r2SCAN+rVV10 gives PtAu2F8 in P-1 (remark: may be too low, without LO-TO splitting) a maximum phonon wavenumber of 601 cm-1. r2SCAN+U+rVV10 predicts that Bi3Mn4O15N in P312 has a maximum phonon wavenumber of 1404 cm-1, a frequency of the uppermost LO branch as q → 0 of 1384 cm-1, an average phonon wavenumber of 410 cm-1, a Debye temperature from the mean phonon frequency of 786 K, a largest phonon DOS gap of 284 cm-1 and a zero-point vibrational energy of 76.2 meV atom⁻¹. r2SCAN+rVV10 gives Bi2CaSr2 in P-3m1 a maximum phonon wavenumber of 169 cm-1, a frequency of the uppermost LO branch as q → 0 of 153 cm-1, an average phonon wavenumber of 93 cm-1, a Debye temperature from the mean phonon frequency of 178 K, a largest phonon DOS gap of 0 cm-1 and a zero-point vibrational energy of 17.3 meV atom⁻¹. r²SCAN predicts that Nb2Cu3O8 in P-1 has a maximum phonon wavenumber of 885 cm-1, a frequency of the uppermost LO branch as q → 0 of 885 cm-1, an average phonon wavenumber of 356 cm-1, a Debye temperature from the mean phonon frequency of 684 K, a largest phonon DOS gap of 26 cm-1 and a zero-point vibrational energy of 66.3 meV atom⁻¹. r²SCAN predicts that MgCu2 in Fd-3m has a maximum phonon wavenumber of 308 cm-1, an average phonon wavenumber of 176 cm-1, a Debye temperature from the mean phonon frequency of 338 K, a largest phonon DOS gap of 0 cm-1, a zero-point vibrational energy of 32.8 meV atom⁻¹ and a constant-volume specific heat capacity at 298 K of 0.463 J g⁻¹ K⁻¹. When it is measured, the Debye temperature is 336 K (C15, from elastic constants). r²SCAN gives HgCu2SiTe2S2 in C2 a maximum phonon wavenumber of 483 cm-1, a frequency of the uppermost LO branch as q → 0 of 483 cm-1, an average phonon wavenumber of 171 cm-1, a Debye temperature from the mean phonon frequency of 327 K, a largest phonon DOS gap of 71 cm-1 and a zero-point vibrational energy of 31.7 meV atom⁻¹. r2SCAN+rVV10 predicts that NiAs-type ScTe has a maximum phonon wavenumber of 223 cm-1, an average phonon wavenumber of 146 cm-1, a Debye temperature from the mean phonon frequency of 280 K, a largest phonon DOS gap of 8 cm-1, a zero-point vibrational energy of 27.1 meV atom⁻¹ and a constant-volume specific heat capacity at 298 K of 0.276 J g⁻¹ K⁻¹. r²SCAN predicts that Sr2NF in R-3m has a maximum phonon wavenumber of 482 cm-1, a frequency of the uppermost LO branch as q → 0 of 481 cm-1, an average phonon wavenumber of 196 cm-1, a Debye temperature from the mean phonon frequency of 375 K, a largest phonon DOS gap of 0 cm-1 and a zero-point vibrational energy of 36.4 meV atom⁻¹.